Computed values

CaMg2Te3 in Cmcm by optB88-vdW -> harmonic mean of the directional hole effective masses 0.321 m_0